At the DFT-r2SCAN level, Hf2GaSb3 [P-4m2] (on the lattice of Hf2SnSb3) shows a resistivity at 300 K of 57.0 μΩ cm.
At the DFT-PBEsol level, Ti4Zn [I4/mmm] shows a resistivity at 300 K of 57.7 μΩ cm.
At the DFT-PBEsol level, Mo$_2$NbHf [No. 225] shows a resistivity at 300 K of 10.6 μΩ cm.
According to DFT-PBEsol, Lu3As2S [P-3m1] (on the lattice of Sc3As2S) has a resistivity at 300 K of 14.7 μΩ cm.
At the DFT-PBEsol level, Lu2Ir3Ga [R-3m] shows a resistivity at 300 K of 32.9 μΩ cm.
At the DFT-PBEsol level, Al$_9$WTa$_2$ [No. 69] shows a resistivity at 300 K of 46.0 μΩ cm.
At the DFT-PBEsol level, HfNbN2 [P-3m1] shows a resistivity at 300 K of 52.0 μΩ cm.
At the DFT-PBEsol level, ZrTaN$_2$ [No. 189] shows a resistivity at 300 K of 22.2 μΩ cm.
According to DFT-PBEsol, Pt$_3$CaP [No. 99] has a resistivity at 300 K of 23.9 μΩ cm.
At the DFT-r2SCAN level, Y$_4$OS$_3$ [No. 65] shows a resistivity at 300 K of 74.9 μΩ cm.
According to DFT-PBEsol, Ta$_2$CN [No. 164] has a resistivity at 300 K of 34.4 μΩ cm.
At the DFT-r2SCAN level, RuNiSrGe$_2$ [No. 119] shows a resistivity at 300 K of 19.8 μΩ cm.
According to DFT-PBEsol, Al$_5$Rh$_4$Nb [No. 123] has a resistivity at 300 K of 12.2 μΩ cm.
According to DFT-r2SCAN, VWNbC$_3$ [No. 8] has a resistivity at 300 K of 67.4 μΩ cm.
At the DFT-r2SCAN level, CaZrPt2Al [I-4m2] shows a resistivity at 300 K of 65.9 μΩ cm.
According to DFT-PBEsol, WVSiGe3 [Amm2] has a resistivity at 300 K of 16.4 μΩ cm.
At the DFT-r2SCAN level, Nb$_2$C [No. 164] shows a resistivity at 300 K of 23.1 μΩ cm. In experiments on Nb2C (hcp, P63/mmc), the resistivity is 65 μΩ cm (298 K).
According to DFT-PBEsol, Al$_2$Pt$_3$Sr [No. 191] (on the lattice of LaPt3Al2) has a resistivity at 300 K of 10.0 μΩ cm.
According to DFT-r2SCAN, TaBe [No. 63] has a resistivity at 300 K of 25.2 μΩ cm.
According to DFT-PBEsol, Sn$_2$Ti$_3$Zr$_3$Si [No. 189] (remark: doubtful) has a resistivity at 300 K of 48.4 μΩ cm.
At the DFT-PBEsol level, TiWSi$_2$ [No. 11] shows a resistivity at 300 K of 90.6 μΩ cm.
According to DFT-r2SCAN, TaSiP [No. 129] (on the lattice of TaSiAs) has a resistivity at 300 K of 56.8 μΩ cm.
According to DFT-PBEsol, ScTiIr [P-62m] (remark: doubtful) has a resistivity at 300 K of 156.6 μΩ cm.
According to DFT-r2SCAN, WCuAl [Imma] has a resistivity at 300 K of 26.2 μΩ cm.